{"formula": "a-InGaO (In:Ga = 1:5)", "case": "O atom (bonded to 1 In and 2 Ga; 2.18 Å from the defect) at an O vacancy (charge 0; the missing O was bonded to 4 Ga; nearest metals Ga at 1.9 Å, Ga at 1.9 Å, Ga at 2.4 Å, Ga at 2.8 Å and Ga at 3.1 Å)", "xc": "r2SCAN", "remark": "not checked against measurements; a learned potential made the glass; includes a lasting rearrangement of the glass; with the core hole its sign may differ", "initial-state O 1s binding energy relative to the average for oxygen in the defect-free film [eV]": -0.35, "initial-state contribution to the O 1s binding energy shift, referenced to the same atom with no defect present [eV]": -0.07}
{"formula": "a-GaZnO (Ga:Zn = 5:1)", "case": "O atom (bonded to 3 Ga; 2.92 Å from the defect) at an O vacancy (charge 0; the missing O was bonded to 3 Ga; nearest metals Ga at 1.5 Å, Ga at 1.6 Å, Ga at 2.1 Å, Ga at 3.6 Å and Ga at 3.7 Å)", "xc": "r2SCAN", "remark": "not checked against measurements; a learned potential made the glass; with the core hole its sign may differ", "initial-state O 1s binding energy relative to the average for oxygen in the defect-free film [eV]": -0.05, "initial-state contribution to the O 1s binding energy shift, referenced to the same atom with no defect present [eV]": 0.07}
{"formula": "amorphous InGaZnO4", "case": "O atom (bonded to 2 In and 1 Ga; 3.43 Å from the defect) at an O vacancy with one H 4.1 Å away (charge -1; as H on metal; the missing O was bonded to 2 Ga and 1 Zn; the metals nearest to the vacant site are In at 2.0 Å, In at 2.1 Å, In at 2.4 Å, Ga at 2.8 Å and Ga at 3.5 Å)", "xc": "r2SCAN", "remark": "not checked against measurements; a learned potential made the glass; it may ionize in a larger cell; metals trap two of the electrons, and in HSE06 such forms are almost never as stable as charge +1; without the cell's charged background, about 0.2 eV higher per unit of positive charge; with the core hole its sign may differ", "initial-state O 1s binding energy relative to the average for oxygen in the defect-free film [eV]": -0.18, "initial-state contribution to the O 1s binding energy shift, referenced to the same atom with no defect present [eV]": -0.11}
{"formula": "a-GaZnO (Ga:Zn = 2:1)", "case": "O atom (bonded to 3 Ga; 3.81 Å from the defect) at an O vacancy holding two H (charge +2; as one H on metal and a hydroxyl; the missing O was bonded to 2 Ga and 1 Zn; nearest metals Ga at 1.7 Å, Zn at 2.0 Å, Ga at 2.5 Å, Zn at 2.9 Å and Ga at 3.1 Å)", "xc": "r2SCAN", "remark": "not checked against measurements; a learned potential made the glass; includes a lasting rearrangement of the glass; without the cell's charged background, about 0.2 eV higher per unit of positive charge; with the core hole its sign may differ", "initial-state O 1s binding energy relative to the average for oxygen in the defect-free film [eV]": 0.87, "initial-state contribution to the O 1s binding energy shift, referenced to the same atom with no defect present [eV]": -0.02}
{"formula": "amorphous InGaZnO_x (In/Ga/Zn molar ratio 1/1/2)", "case": "O atom (bonded to 2 Ga and 1 Zn; 2.85 Å from the defect) at interstitial H (charge +1; as a hydroxyl; nearest metals Ga at 2.5 Å, In at 2.6 Å, In at 2.7 Å, Ga at 2.9 Å and Zn at 3.0 Å)", "xc": "r2SCAN", "remark": "not checked against measurements; a learned potential made the glass; without the cell's charged background, about 0.2 eV higher per unit of positive charge; with the core hole its sign may differ", "initial-state O 1s binding energy relative to the average for oxygen in the defect-free film [eV]": 0.28, "initial-state contribution to the O 1s binding energy shift, referenced to the same atom with no defect present [eV]": 0.07}
{"formula": "a-InGaO (In:Ga = 1:2)", "case": "O atom (bonded to 2 In and 1 Ga; to 1 In and 2 Ga without the defect; 3.30 Å from the defect) at an O vacancy with two H 3.5 and 4.1 Å away (charge 0; as two H on metals; the missing O was bonded to 1 In and 2 Ga; the metals nearest to the vacant site are Ga at 2.0 Å, In at 2.0 Å, Ga at 2.3 Å, In at 3.0 Å and In at 3.5 Å)", "xc": "r2SCAN", "remark": "not checked against measurements; a learned potential made the glass; with the core hole its sign may differ", "initial-state O 1s binding energy relative to the average for oxygen in the defect-free film [eV]": 0.23, "initial-state contribution to the O 1s binding energy shift, referenced to the same atom with no defect present [eV]": 0.26}
{"formula": "a-GaZnO (Ga:Zn = 1:2)", "case": "O atom (bonded to 2 Ga and 1 Zn; 2.56 Å from the defect) at interstitial H (charge -1; as H on metal; nearest metals Zn at 1.6 Å, Ga at 2.9 Å, Zn at 3.0 Å, Zn at 3.2 Å and Ga at 3.4 Å)", "xc": "r2SCAN", "remark": "not checked against measurements; a learned potential made the glass; usually not the lowest form at this charge; without the cell's charged background, about 0.2 eV higher per unit of positive charge; with the core hole its sign may differ", "initial-state O 1s binding energy relative to the average for oxygen in the defect-free film [eV]": -0.06, "initial-state contribution to the O 1s binding energy shift, referenced to the same atom with no defect present [eV]": -0.19}
{"formula": "amorphous InGaZnO_x (In/Ga/Zn molar ratio 1/3/6)", "case": "O atom (bonded to 1 Ga and 3 Zn; 3.90 Å from the defect) at an O vacancy (charge 0; the missing O was bonded to 1 Ga and 3 Zn; nearest metals Ga at 1.4 Å, Zn at 1.7 Å, Zn at 1.8 Å, Zn at 2.5 Å and Zn at 3.5 Å)", "xc": "r2SCAN", "remark": "not checked against measurements; a learned potential made the glass; with the core hole its sign may differ", "initial-state O 1s binding energy relative to the average for oxygen in the defect-free film [eV]": 0.09, "initial-state contribution to the O 1s binding energy shift, referenced to the same atom with no defect present [eV]": -0.22}
{"formula": "a-InGaO (In:Ga = 2:1)", "case": "O atom (bonded to 2 In and 1 Ga; to 2 In and 2 Ga without the defect; 3.07 Å from the defect) at interstitial H (charge -1; as a hydroxyl; nearest metals Ga at 2.4 Å, In at 2.5 Å, In at 2.7 Å, In at 2.7 Å and In at 2.8 Å)", "xc": "r2SCAN", "remark": "not checked against measurements; a learned potential made the glass; metals trap two of the electrons, and in HSE06 such forms are almost never as stable as charge +1; without the cell's charged background, about 0.2 eV higher per unit of positive charge; with the core hole its sign may differ", "initial-state O 1s binding energy relative to the average for oxygen in the defect-free film [eV]": 0.02, "initial-state contribution to the O 1s binding energy shift, referenced to the same atom with no defect present [eV]": -0.30}
{"formula": "amorphous In-Ga-Zn oxide (In:Ga:Zn = 3:2:1)", "case": "O atom (neighbours Ga at 1.81 Å (which has 4 O), Ga at 1.88 Å (5 O), In at 2.10 Å (6 O); 3.45 Å from the defect) at an O vacancy holding one H (charge +1; as H on metal; the missing O was bonded to 3 In and 1 Ga; nearest metals In at 2.1 Å, In at 2.3 Å, In at 2.3 Å, Ga at 2.4 Å and Ga at 3.7 Å)", "xc": "r2SCAN", "remark": "not checked against measurements; a learned potential made the glass; without the cell's charged background, about 0.2 eV higher per unit of positive charge; with the core hole its sign may differ", "initial-state O 1s binding energy relative to the average for oxygen in the defect-free film [eV]": -1.05, "initial-state contribution to the O 1s binding energy shift, referenced to the same atom with no defect present [eV]": -0.46}
{"formula": "amorphous InGaZnO_x (In/Ga/Zn molar ratio 10/1/1)", "case": "O atom (bonded to 2 In and 1 Ga; 2.93 Å from the defect) at an O vacancy holding one H (charge +1; as H on metal; the missing O was bonded to 2 In and 1 Ga; nearest metals In at 1.8 Å, In at 2.2 Å, Ga at 2.8 Å, In at 3.2 Å and In at 3.6 Å)", "xc": "r2SCAN", "remark": "not checked against measurements; a learned potential made the glass; without the cell's charged background, about 0.2 eV higher per unit of positive charge; with the core hole its sign may differ", "initial-state O 1s binding energy relative to the average for oxygen in the defect-free film [eV]": -0.02, "initial-state contribution to the O 1s binding energy shift, referenced to the same atom with no defect present [eV]": -0.07}
{"formula": "amorphous In-Ga-Zn oxide (In:Ga:Zn = 2:1:1)", "case": "O atom (neighbours Ga at 1.88 Å (which has 4 O), Zn at 1.98 Å (4 O), Zn at 2.15 Å (5 O), In at 2.23 Å (6 O)), defect-free, quenched sample 8", "xc": "r2SCAN", "remark": "not checked against measurements; a learned potential made the glass", "initial-state O 1s binding energy relative to the average for oxygen in the defect-free film [eV]": -0.28}